Calculated properties

Within r2SCAN+rVV10, Si(100)-(2×1):H (one H on each dimer atom) after adsorbing 5.1 HCl per nm² (1.18 nm² cell) (remark: a rebuilt layer, which a real surface needn't reach) is found to have a mean Bader charge of added H bonded to 1 Si of -0.67 e and a mean H-Si bond length for added H bonded to 1 Si of 1.490 angstrom.

Within r2SCAN+rVV10, β-Si₃N₄(0001) with 6.0 × 10¹⁴ F/cm² and 6.0 × 10¹⁴ NH/cm², after taking up 2.7 × 10¹⁴ HF/cm² (1.50 nm² cell) (remark: a rebuilt layer, which a real surface needn't reach) is found to have a mean Bader charge of added F bonded to 1 Si of -0.87 e and a mean F-Si bond length for added F bonded to 1 Si of 1.615 angstrom.

initially bare Au(100), after adsorbing 8.9 Br per nm² (1.34 nm² cell) was studied in r2SCAN+rVV10 (remark: a rebuilt layer, which a real surface needn't reach), where its mean Bader charge of added Br bonded to 2 Au equals -0.25 e and its mean Br-Au bond length for added Br bonded to 2 Au equals 2.585 angstrom.

Within r2SCAN+rVV10, TiN (100) surface, bare before adsorption, with 11.2 × 10¹⁴ H atoms/cm² adsorbed (0.71 nm² cell) (remark: a rebuilt layer, which a real surface needn't reach) is found to have a mean Bader charge of added H bonded to 1 N of 0.38 e and a mean H-N bond length for added H bonded to 1 N of 1.019 angstrom.

anatase TiO₂(101) with 0.9 HBr per nm² adsorbed on the clean surface (1.16 nm² cell) was studied in r2SCAN+rVV10, where its mean Bader charge of added Br bonded to 1 Ti equals -0.57 e and its mean Br-Ti bond length for added Br bonded to 1 Ti equals 2.480 angstrom.

Within r2SCAN+rVV10, the initially clean (010) facet of α-phase MoO₃ with HF adsorbed to a surface density of 7.0 × 10¹⁴ molecules/cm² (1.29 nm² cell) (remark: a rebuilt layer, which a real surface needn't reach; the slab may be too thin) is found to have a mean Bader charge of added H bonded to 1 O of 0.65 e and a mean H-O bond length for added H bonded to 1 O of 0.994 angstrom.

initially bare Ru(0001), after adsorbing 5.3 S per nm² (0.76 nm² cell) was studied in r2SCAN+rVV10, where its Bader charge averaged over added sulfur atoms that occupy fcc hollow sites and bind 3 Ru each equals -0.47 e and its mean S–Ru bond distance for S adsorbed in an fcc hollow and coordinated to 3 Ru equals 2.321 angstrom.

Within r2SCAN+rVV10, α-quartz SiO₂(0001) with 9.7 nm⁻² geminal silanols, after Cl substitution of 3.5 nm⁻² OH (1.44 nm² cell) is found to have a mean Bader charge of added Cl bonded to 1 Si of -0.78 e and a mean Cl-Si bond length for added Cl bonded to 1 Si of 2.027 angstrom.

initially bare c-TaN(100), with 1.3 N per nm² each exchanged for 3 F (0.77 nm² cell) was studied in r2SCAN+rVV10 (remark: r2SCAN+rVV10's magnetism here may be an artefact; the starting surface has a lower form), where its mean Bader charge of added F bonded to 1 Ta equals -0.70 e and its mean F-Ta bond length for added F bonded to 1 Ta equals 1.906 angstrom.

Br-adsorbed NiSi(010) (0.9 atoms/nm² on the bare surface, Pnma setting with b shortest) (1.13 nm² cell) was studied in r2SCAN+rVV10 (remark: the starting surface has a lower form), where its mean Bader charge of added Br bonded to 1 Si equals -0.69 e and its mean Br-Si bond length for added Br bonded to 1 Si equals 2.266 angstrom.

initially bare Pt(111), after adsorbing 5.0 O per nm² (0.80 nm² cell) was studied in r2SCAN+rVV10 (remark: r2SCAN+rVV10's magnetism here may be an artefact), where its Bader charge averaged over added oxygen atoms that occupy fcc hollow sites and bind 3 Pt each equals -0.73 e and its mean O–Pt bond distance for O adsorbed in an fcc hollow and coordinated to 3 Pt equals 2.021 angstrom.

initially bare Si0.5Ge0.5(100), with buckled dimers (p(2×2)), after adsorbing 1.6 HCl per nm² (1.23 nm² cell) was studied in r2SCAN+rVV10 (remark: one random arrangement of the alloy), where its mean Bader charge of added H bonded to 1 Ge equals -0.28 e and its mean H-Ge bond length for added H bonded to 1 Ge equals 1.532 angstrom.